Computed values

A Zn atom (neighbours O at 1.94, 1.96, 1.97 and 2.13 Å; nearest metal Zn at 2.87 Å; 2.11 Å from the defect) at an O vacancy (charge +2; the missing O was bonded to 1 In and 3 Zn; nearest metals Zn at 2.0 Å, Zn at 2.1 Å, In at 2.3 Å, Zn at 2.6 Å and In at 3.2 Å) in a-InGaZnO$_{4}$ was studied in r²SCAN (remark: such values missed their lab check; a learned potential made the glass), where its C_Q(⁶⁷Zn) equals 23.0 MHz and its electric field gradient asymmetry parameter equals 0.81.

Zr on Si's site in alpha-quartz SiO2 (space group P3221) (charge -1, spin 1/2, about C2 symmetry, nucleus: Zr with 4 O at 2.00 to 2.02 Å, part of the defect and with the most spin) was studied in r2SCAN on HSE06 geometries (remark: a lower, rearranged state exists), where its Voronoi spin population of the atom equals 0.608 electrons.